compound & space group & case & functional & remark & result \\
\hline
Sn$_4$Sb$_3$AsS$_2$Te$_8$ & Cm & - & r²SCAN+rVV10 & doubtful: it includes the strain energy of another functional's geometry & E$_{form}$ -0.2 eV/atom \\
HfZr3Ti4Mn4Ru4 & P-43m & - & MACE-MPA-0 (machine-learned potential) & - & bulk modulus B 167 GPa \\
Zr$_3$NbO & R-3m & nitrogen dopant on an oxygen site ($\mathrm{N_{O}}$), sublattice concentration 1/7 & hybrid DFT (HSE06) & - & substitutional energy 1.5 eV \\
Ga$_2$TeS$_5$ & P1 & - & DFT (r2SCAN) & - & bulk modulus B 22 GPa \\
Zr$_6$Ni$_2$LiCu$_3$Al$_6$ & P-6 & - & DFT (r2SCAN) & - & calculated density 5.751 g/cc; mean nearest-neighbor separation 2.566 Å; a-axis length 6.526 Å; cell parameter along the c axis 8.018 Å; average nearest-neighbor distance around Cu (CN = 9) 2.711 Å; average nearest-neighbor distance around Li (CN = 9) 2.761 Å \\
YRh3Sn2 & P6mm & neutral Rh-on-Sn antisite, 36-atom cell, from the pure elements & vdW-DF3-opt2 & doubtful: it includes the strain energy of another functional's geometry & formation energy 2.1 eV \\
TiNi$_2$ZnAl$_4$ & I4/mmm & tantalum dopant on a titanium site ($\mathrm{Ta_{Ti}}$), sublattice concentration 1/4 & hybrid DFT (HSE06) & - & density of electronic states g(E) within roughly 0.4 eV on either side of the Fermi level 0.279 states/eV per atom \\
AlSBr & C2/m & - & DD-r²SCANH & - & calculated widest DOS gap near the Fermi level E$_F$ 5.604 eV; calculated E$_{LUMO}$ − E$_{HOMO}$ 5.604 eV \\
TiMnIrSn & F-43m & (110) surface, 4.4 Å film & DFT-LDA & doubtful: it includes the strain energy of another functional's geometry & surface formation energy 2.1 J/m^2 \\
Cs3SnPSe7 & P-1 & neutral Cs vacancy (9-fold site), 24-atom cell & DFT (PBEsol) & - & total spin moment m$_s$ of the cell 1.001 μB; largest atomic spin magnetic moment 0.235 μB \\
CdHg$_2$SeO$_6$ & P-1 & nitrogen dopant on an oxygen site ($\mathrm{N_{O}}$) (site 1 of 6), sublattice concentration 1/24 & PBEsol+D3 & - & total spin moment m$_s$ of the cell 1 μB; largest atomic spin magnetic moment 0.778 μB \\
Ga$_6$AlAsSb$_6$ & Imm2 & tin dopant on an antimony site ($\mathrm{Sn_{Sb}}$) (site 3 of 3), sublattice concentration 1/12 & hybrid DFT (HSE06) & - & calculated widest DOS gap near the Fermi level E$_F$ 0.543 eV; calculated E$_{LUMO}$ − E$_{HOMO}$ 0.000 eV \\